* Ge5Sn (space group I-4m2, tetragonal): r2SCAN meta-GGA volumetric mass density 5.382 g/cm3, ⟨d_NN⟩ 2.505 Å, unit cell dimension a 4.119 Å, lattice parameter c 17.53 Å, mean bond length between the Sn site and its 4 nearest neighbours 2.608 Å